optB88-vdW gives HfPtS4 (P-3m1) (+2% biaxial strain in the (0001) plane) an energy relative to the unstrained cell of 9.565 meV/atom and a mean in-plane stress, positive in tension of 3.594 GPa.